First-principles data

Calculations on amorphous Hf64Lu36 oxynitride with 50% N with r2SCAN+rVV10 (remark: a learned potential made the glass) yield a density of 9.85 g/cm³.
Calculations on amorphous Zr70La16Si14 oxide with r2SCAN+rVV10 (remark: a learned potential made the glass) yield a density of 5.24 g/cm³.
With r2SCAN+rVV10, we obtain for non-crystalline silicon aluminum oxynitride (Si$_{0.95}$Al$_{0.05}$O$_{1.34}$N$_{0.423}$) (remark: a learned potential made the glass) a density of 2.504 g/cm³, a Young's modulus of 104.864 GPa, a mean coordination of the cations of 3.982, a mean bond length of 1.664 Å and a formation energy of -2.417 eV/atom.
Calculations on amorphous Ge32Se44S24 with r2SCAN+rVV10 (remark: a learned potential made the glass) yield a density of 3.695 g/cm³, a Young's modulus of 16.251 GPa, a mean coordination of 2.637, a mean bond length of 2.327 Å and a formation energy of -0.226 eV/atom.
Calculations on amorphous Fe51B26Co23 with r2SCAN (remark: a learned potential made the glass) yield a density of 7.511 g/cm³, a mean coordination of 12.185, a mean bond length of 2.425 Å and a formation energy of -0.014 eV/atom.
Calculations on non-crystalline Zn$_{0.4}$Si$_{0.36}$B$_{0.24}$O$_{1.48}$ with r2SCAN+rVV10 (remark: a learned potential made the glass) yield a density of 3.295 g/cm³, a Young's modulus of 66.718 GPa, a mean coordination of the cations of 3.915, a mean bond length of 1.743 Å and a formation energy of -2.394 eV/atom.
Calculations on non-crystalline silicon zirconium oxynitride (Si$_{0.93}$Zr$_{0.07}$O$_{0.58}$N$_{0.947}$) with r2SCAN+rVV10 (remark: a learned potential made the glass) yield a density of 3.05 g/cm³.
With r2SCAN+rVV10, we obtain for non-crystalline Ta$_{0.82}$Nb$_{0.18}$O$_x$ (remark: a learned potential made the glass) a density of 6.810 g/cm³, a Young's modulus of 94.833 GPa, a mean coordination of the cations of 5.619, a mean bond length of 1.956 Å and a formation energy of -2.989 eV/atom.
Calculations on non-crystalline Nb$_{0.73}$Ge$_{0.27}$O$_{2.37}$ with r2SCAN+rVV10 (remark: a learned potential made the glass) yield a density of 3.90 g/cm³.
Calculations on non-crystalline silicon yttrium strontium oxynitride (Si$_{0.55}$Y$_{0.23}$Sr$_{0.22}$O$_{0.921}$N$_{0.496}$) with a learned potential yield a density of 3.777 g/cm³, a number density of 71.552 atoms/nm³ and a mean coordination of the cations of 5.223.
Calculations on non-crystalline Hf$_{0.85}$Ti$_{0.15}$O$_x$ with r2SCAN+rVV10 (remark: a learned potential made the glass) yield a density of 8.78 g/cm³.
With r2SCAN+rVV10, we obtain for non-crystalline Al$_{0.59}$B$_{0.25}$Ti$_{0.16}$O$_{1.58}$ (remark: a learned potential made the glass) a density of 3.002 g/cm³, a Young's modulus of 119.533 GPa, a mean coordination of the cations of 4.380, a mean bond length of 1.759 Å and a formation energy of -3.047 eV/atom.
Calculations on non-crystalline zirconium lanthanum oxynitride (Zr$_{0.7}$La$_{0.3}$O$_{1.345}$N$_{0.336}$) with r2SCAN+rVV10 (remark: a learned potential made the glass) yield a density of 5.77 g/cm³.
With r2SCAN+rVV10, we obtain for non-crystalline Al$_{0.67}$Si$_{0.16}$Ba$_{0.12}$Sr$_{0.05}$O$_{1.5}$ (remark: a learned potential made the glass) a density of 3.40 g/cm³.
Calculations on amorphous Si65La35 oxynitride with 43% N with r2SCAN+rVV10 (remark: a learned potential made the glass) yield a density of 4.34 g/cm³.
With r2SCAN+rVV10, we obtain for non-crystalline Se$_{0.82}$As$_{0.18}$ (remark: a learned potential made the glass) a density of 4.278 g/cm³, a Young's modulus of 12.744 GPa, a mean coordination of 2.173, a mean bond length of 2.391 Å and a formation energy of 0.041 eV/atom.